{"compound": "WGe2", "space_group": "No. 139", "system": "(001) in-plane biaxial strain of +2%", "method": "hybrid DFT (HSE06)", "calculated energy band gap [eV]": 0.00}
{"compound": "Pd5Ge7", "space_group": "No. 107", "method": "DFT (PBEsol)", "enthalpy of formation [eV atom⁻¹]": -0.32}